First-principles data

| compound | case | method | remark | binding energy per atom against isolated adatoms (positive if bound) [eV] | energy to detach one atom as an isolated adatom [eV] | energy to split into adsorbed clusters of 3 and 2 atoms [eV] |
|---|---|---|---|---|---|---|
| 5-atom Sb cluster adsorbed on H-passivated Si(100)-2×1, one H bonded to every dimer atom | minimum-energy configuration found, non-reacted with the surface | rev-vdW-DF2 | the same calculation in r2SCAN+rVV10 missed its lab check; rests on an intact structure that is metastable against reacting with the surface | 1.90 | 1.36 | 2.23 |